DFT results

compound, symmetry, case, theory, remark, result
monoclinic Al₂NiPt, "P2₁, monoclinic", "(100) surface plane, 14.2 Å thick layer", GGA-PBEsol, -, average nearest-neighbor distance 2.455 angstrom; slab thickness d between the centres of the outermost atoms 12.43 angstrom; minimum atomic pair distance r_min 2.418 angstrom
cubic GePb, "F-43m, cubic", "(110) surface plane, 11.4 Å thick layer", GGA-PBE, -, average nearest-neighbor distance 2.785 angstrom; slab thickness d between the centres of the outermost atoms 9.806 angstrom; minimum atomic pair distance r_min 2.758 angstrom
L10 AuCu, "P4/mmm, tetragonal", "(110) surface plane, 8.0 Å thick layer", GGA-PBEsol, -, average nearest-neighbor distance 2.653 angstrom; slab thickness d between the centres of the outermost atoms 6.064 angstrom; minimum atomic pair distance r_min 2.634 angstrom
trigonal AlGa₂PSb₂, "P3m1, trigonal", "(11-20) surface plane, 6.3 Å thick layer", GGA-PBEsol, -, average nearest-neighbor distance 2.504 angstrom; slab thickness d between the centres of the outermost atoms 4.971 angstrom; minimum atomic pair distance r_min 2.329 angstrom
Fe2CoNi, P4/mmm, "(110) surface, 8.1 Å film", GGA-PBEsol, "doubtful: the cells may differ in a second way, such as a distortion that only some of them made, so their differences needn't come from the stated change", average nearest-neighbor distance 2.373 angstrom; slab thickness d between the centres of the outermost atoms 6.309 angstrom; minimum atomic pair distance r_min 2.352 angstrom
WC, -, "(11-20) film, about 9 Å thick, with As for the outermost C", GGA-PBE, -, average nearest-neighbor distance 2.133 angstrom; geometric thickness (center to center of the outermost atoms) 9.077 angstrom; substituent–host NN distance in the slab 2.591 angstrom
trigonal SeTeZr, "P3m1, trigonal", "2D form, 1 monolayer", PBE+D3(BJ), -, average nearest-neighbor distance 2.754 angstrom; geometric thickness (center to center of the outermost atoms) 3.402 angstrom; cell length a 3.830 angstrom
HfTiS4, P2/m, "sheet, 2 layers", PBE+D3(BJ), doubtful: the result may have an error that comes from the set-up or the analysis, average nearest-neighbor distance 2.448 angstrom
rhombohedral CdF₄Sr, "R-3m, rhombohedral", "(11-20) surface plane, 5.9 Å thick layer", GGA-PBEsol, -, average nearest-neighbor distance 2.306 angstrom; slab thickness d between the centres of the outermost atoms 4.077 angstrom; minimum atomic pair distance r_min 2.237 angstrom
rhombohedral AsGa₄P₂Sb, "R3m, rhombohedral", "(11-20) surface plane, 8.1 Å thick layer", GGA-PBE, -, average nearest-neighbor distance 2.418 angstrom; slab thickness d between the centres of the outermost atoms 7.354 angstrom; minimum atomic pair distance r_min 2.352 angstrom
rock-salt scandium bismuthide, "Fm-3m, cubic", "(110) surface plane, 6.3 Å thick layer", GGA-PBEsol, -, average nearest-neighbor distance 2.924 angstrom; slab thickness d between the centres of the outermost atoms 4.623 angstrom; minimum atomic pair distance r_min 2.861 angstrom
cubic yttrium hexaboride, "Pm-3m, cubic", "(111) surface plane, 7.0 Å thick layer", DFT-LDA, -, average nearest-neighbor distance 1.775 angstrom; slab thickness d between the centres of the outermost atoms 5.434 angstrom; minimum atomic pair distance r_min 1.597 angstrom
trigonal As₂AuCo, "P-3m1, trigonal", "(10-10) surface plane, 6.7 Å thick layer", GGA-PBE, -, average nearest-neighbor distance 2.425 angstrom; slab thickness d between the centres of the outermost atoms 5.186 angstrom; minimum atomic pair distance r_min 2.353 angstrom
B20 manganese monosilicide, -, "(001) surface plane, 4.5 Å thick layer", GGA-PBE, -, average nearest-neighbor distance 2.359 angstrom; slab thickness d between the centres of the outermost atoms 3.051 angstrom; minimum atomic pair distance r_min 2.331 angstrom
monoclinic S₄TiZr, "P2₁/m, monoclinic", "(010) surface plane, 7.3 Å thick layer", GGA-PBEsol, -, average nearest-neighbor distance 2.316 angstrom; slab thickness d between the centres of the outermost atoms 6.882 angstrom; minimum atomic pair distance r_min 2.205 angstrom
AgAuCuSn, P3m1, "(11-20) surface, 8.4 Å film", GGA-PBEsol, -, average nearest-neighbor distance 2.567 angstrom; slab thickness d between the centres of the outermost atoms 6.371 angstrom; minimum atomic pair distance r_min 2.522 angstrom
w-aluminum nitride, -, "(10-10) surface plane, 8.1 Å thick layer", GGA-PBE, -, average nearest-neighbor distance 1.832 angstrom; slab thickness d between the centres of the outermost atoms 6.231 angstrom; minimum atomic pair distance r_min 1.775 angstrom
tetragonal N₅ScV₄, "P4/mmm, tetragonal", "(101) surface plane, 11.3 Å thick layer", GGA-PBE, "doubtful: the cells may differ in a second way, such as a distortion that only some of them made, so their differences needn't come from the stated change", average nearest-neighbor distance 1.863 angstrom; slab thickness d between the centres of the outermost atoms 8.382 angstrom; minimum atomic pair distance r_min 1.798 angstrom
HfMoN2, P-6m2, "(11-20) surface, 6.0 Å film", GGA-PBEsol, -, average nearest-neighbor distance 2.065 angstrom; slab thickness d between the centres of the outermost atoms 4.525 angstrom; minimum atomic pair distance r_min 1.999 angstrom
rhombohedral CaGeSi, "R3m, rhombohedral", "(11-20) surface plane, 9.7 Å thick layer", r2SCAN meta-GGA, -, average nearest-neighbor distance 2.600 angstrom; slab thickness d between the centres of the outermost atoms 8.186 angstrom; minimum atomic pair distance r_min 2.364 angstrom
monoclinic Ge₃Sn₄, "C2/m, monoclinic", "(001) surface plane, 6.2 Å thick layer", GGA-PBE, -, average nearest-neighbor distance 2.853 angstrom; slab thickness d between the centres of the outermost atoms 3.785 angstrom; minimum atomic pair distance r_min 2.817 angstrom
rhombohedral Pb₄S₅Sn, "R-3m, rhombohedral", "(11-20) surface plane, 6.3 Å thick layer", GGA-PBE, -, average nearest-neighbor distance 2.686 angstrom; slab thickness d between the centres of the outermost atoms 4.258 angstrom; minimum atomic pair distance r_min 2.531 angstrom
rhombohedral ClCsIRb, "R3m, rhombohedral", "(11-20) surface plane, 5.1 Å thick layer", GGA-PBE, -, average nearest-neighbor distance 3.288 angstrom; slab thickness d between the centres of the outermost atoms 3.051 angstrom; minimum atomic pair distance r_min 3.139 angstrom
InAlN2, P3m1, "(11-20) surface, 8.3 Å film", r2SCAN meta-GGA, -, average nearest-neighbor distance 1.943 angstrom; slab thickness d between the centres of the outermost atoms 7.300 angstrom; minimum atomic pair distance r_min 1.765 angstrom
rutile-type iridium oxide, -, "(001) surface plane, 7.9 Å thick layer", GGA-PBEsol, -, average nearest-neighbor distance 1.925 angstrom; slab thickness d between the centres of the outermost atoms 6.344 angstrom; minimum atomic pair distance r_min 1.891 angstrom
rhombohedral ferrous chloride, "R-3m, rhombohedral", "2D form, 3 monolayers", rev-vdW-DF2, -, average nearest-neighbor distance 2.450 angstrom; geometric thickness (center to center of the outermost atoms) 14.62 angstrom; average interlayer distance d 5.899 angstrom
monoclinic LiNaO₄, "P2/m, monoclinic", "(110) surface plane, 5.1 Å thick layer", GGA-PBEsol, -, average nearest-neighbor distance 1.624 angstrom; slab thickness d between the centres of the outermost atoms 3.371 angstrom; minimum atomic pair distance r_min 1.343 angstrom
scandium nitride, -, "film with its surfaces parallel to the (001) planes, thickness of about 14 Å, with substitution of the outermost Sc by In", GGA-PBE, -, average nearest-neighbor distance 2.248 angstrom; geometric thickness (center to center of the outermost atoms) 11.49 angstrom; substituent–host NN distance in the slab 2.259 angstrom
FeB-type hafnium monosilicide, -, "(100) surface plane, 6.8 Å thick layer", r2SCAN meta-GGA, -, average nearest-neighbor distance 2.527 angstrom; slab thickness d between the centres of the outermost atoms 5.194 angstrom; minimum atomic pair distance r_min 2.417 angstrom
orthorhombic Pd₅PtSi₃, "Amm2, orthorhombic", "(010) surface plane, 16.8 Å thick layer", GGA-PBE, -, average nearest-neighbor distance 2.442 angstrom; slab thickness d between the centres of the outermost atoms 15.31 angstrom; minimum atomic pair distance r_min 2.355 angstrom
hexagonal In₅Mg, "P-62m, hexagonal", "(10-10) surface plane, 5.0 Å thick layer", GGA-PBE, -, average nearest-neighbor distance 3.142 angstrom; slab thickness d between the centres of the outermost atoms 3.260 angstrom; minimum atomic pair distance r_min 3.129 angstrom
orthorhombic CoMnP, "Pnma, orthorhombic", "(010) surface plane, 6.8 Å thick layer", GGA-PBEsol, -, average nearest-neighbor distance 2.219 angstrom; slab thickness d between the centres of the outermost atoms 5.225 angstrom; minimum atomic pair distance r_min 2.144 angstrom